DFT-r2SCAN gives FeNiZn2 (P4/mmm) an E_f of -0.11 eV per atom. r²SCAN+rVV10 predicts that Ca(BF4)2 (#12) has an E_f of -3.44 eV per atom. DFT-r2SCAN predicts that Mg3Au2In3 (P-62m) has an E_f of -0.36 eV per atom. DFT-r2SCAN predicts that YVRh2Sb2 (#31) has an E_f of -0.81 eV per atom. r²SCAN+rVV10 gives Dy4Te3S4 (C2/m) an E_f of -2.00 eV per atom. DFT-r2SCAN predicts that HfZrNb2Ge2 (#107) has an E_f of -0.73 eV per atom. r²SCAN+rVV10 predicts that Ba2FeS3 (Pnma) has an E_f of -1.83 eV per atom. DFT-r2SCAN gives Hf3Cu4Ge4 (#71) an E_f of -0.40 eV per atom.